{"compound": "TaFe4Zn", "space_group": "F-43m", "method": "r²SCAN", "Ta magnetic moment [μ_B]": -0.80, "Fe magnetic moment [μ_B]": 2.21, "Zn magnetic moment [μ_B]": -0.10}